Computed values

(10-10) Sn3SeTe2 surface in No. 164, 11.3 Å thick film
functional: PBE
ionization potential: 4.0 eV

ferroelectric LiNbO3 in R3c, (11-20) surface, 7.7 Å film
functional: PBEsol
ionization potential: 7.2 eV

InGaN2, (11-20) film, about 8 Å thick (on the ordered crystal's own axes)
functional: PBEsol
ionization potential: 5.5 eV

MgTe (magnesium telluride) in No. 216, (110)-oriented surface, 6.9 Å thick film
functional: HSE06@PBE
ionization potential: 6.2 eV

(100) Sr2TiSnO6 surface in No. 87, 5.7 Å thick film
functional: PBE
ionization potential: 5.4 eV

(100) ordered Sc0.6In0.4N surface in No. 12, 14.0 Å thick film
functional: PBEsol
ionization potential: 3.8 eV

(100) TiSnO4 surface in No. 119, 7.7 Å thick film
functional: PBEsol
ionization potential: 7.1 eV

(100) rutile hafnium dioxide surface, 12.0 Å thick film
functional: PBE0@PBE
ionization potential: 9.3 eV

MgSiN2 (magnesium silicon nitride), film, in (110) orientation,, ca. 10 Å thick, in the ordered crystal's own setting
functional: r²SCAN
ionization potential: 5.5 eV

(11-20) wurtzite Si0.5Ge0.5 surface in No. 186, d_slab = 7.8 Å, hydrogen termination
functional: RPBE
ionization potential: 4.7 eV

zinc-blende InSb in F-43m, (110) surface, 11.4 Å film
functional: LDA
ionization potential: 4.7 eV
experimental value: ionisation energy 4.77 eV (single crystal, (110) face, photoelectric threshold)

Sc2Ge2S5 in No. 164, ultrathin sheet, 1-layer slab
functional: LDA
ionization potential: 6.3 eV

HfSSe in P3m1, sheet, 3 layers
functional: MS2
remark: doubtful
ionization potential: 5.9 eV

(11-20) Ga4AlN3P2 surface in No. 160, 6.8 Å thick film
functional: r²SCAN
ionization potential: 5.5 eV

In2GaS3, sheet
functional: SCAN
ionization potential: 6.6 eV

(010) ordered Si0.5Ge0.5O2 surface in No. 65, 6.2 Å thick film
functional: HSE06@PBE
ionization potential: 9.4 eV